DFT results

At the r²SCAN level, A15 V3Ge (-1% strain applied along the [001] axis) shows a lowest ω_opt(Γ) (< 0 if imaginary) of 119.2 cm⁻¹.

According to GGA-PBEsol, the Mn-Zn-Ga-Sn compound Mn6ZnGaSn4 in P6/mmm has a theoretical density of 7.522 g/cm³, an average nearest-neighbour interatomic distance of 2.623 Å, an a-axis lattice constant of 5.196 Å, a unit-cell parameter c of 8.871 Å and a Mn-site bond length averaged over the 10 nearest neighbours of 2.630 Å.